DFT results

* monoclinic ZnGaInO$_4$ (P2/m), hafnium replacing indium paired with magnesium replacing zinc, q = +1 defect on the In lattice site with d(In–O) = 2.17–2.23 Å (×6), Ga/Zn row-ordered model: r2SCAN (remark: such values missed their lab check) initial-state O 1s binding-energy shift from the perfect crystal (one atom 1.2 Å from the defect's centre) 0.09 eV, initial-state O 1s binding-energy shift from the perfect crystal (one atom 1.4 Å from the defect's centre) 0.22 eV, initial-state O 1s binding-energy shift from the perfect crystal (mean over 2 atoms 2.7 Å from the defect's centre) 0.25 eV, initial-state O 1s binding-energy shift from the perfect crystal (mean over 2 atoms 3.0 Å from the defect's centre, the lower in value of 2 sorts there) 0.04 eV, initial-state O 1s binding-energy shift from the perfect crystal (one atom 3.0 Å from the defect's centre, the higher in value of 2 sorts there) 0.24 eV, initial-state O 1s binding-energy shift from the perfect crystal (one atom 3.2 Å from the defect's centre) 0.22 eV
* silanol-terminated SiO$_2$ (α-cristobalite, (101) face) with 4.9 single ≡Si–OH sites per nm², C atom (in C13H17HfO4; bonded to H, 2 C and Hf; C-C 1.48 to 1.54 Å, C-Hf 2.29 Å) of the adsorbed product of the step O-Hf(MeCp)2(OMe)* + O3 → O-Hf(MeCp)(OMe)(MeCpO3)* (earlier: Hf(MeCp)2Me(OMe) binds at O-H and loses Me as CH4), adsorption density 0.61 nm⁻²: PBEsol ΔSCF on r2SCAN+rVV10 geometries (remark: its lab check passed, but had no case like this; the product may have lower forms) core-level C 1s binding energy (from the vacuum level of the adsorbate-free surface, calibrated to one measured line) 289.33 eV
* two-step thermal ALD of Ru on Ru(0001), with a [RuCl2(CO)3]2 dose followed by a (CH3)2NNH2 dose, doses: 10 Pa for 2 s then 100 Pa for 10 s, with 5 s purges: a mean-field microkinetic model on optB88-vdW//rev-vdW-DF2 (worse than guessing on published processes) (remark: this model missed its lab check; the model has no sink for the precursor's carbon, so any that stays limits growth; no growth of Ru; that may be false, as this functional puts deposition too far uphill) net Ru growth per cycle (200 °C) 0.00 atoms/nm²
* slab model of the orthorhombic Pbcn HfO$_2$ (100) surface (free-standing, 6 cation layers), indexed with a = 4.9 Å, b = 5.7 Å, c = 5.2 Å, no adsorbates: r2SCAN+rVV10 (remark: not checked against measurements) mean bond length of O bound to 2 cations (at the surface) 1.96 Å, mean Bader charge of O bound to 2 cations (at the surface) -1.22 e, mean bond length of O bound to 3 cations (at the surface) 2.07 Å, mean Bader charge of O bound to 3 cations (at the surface) -1.30 e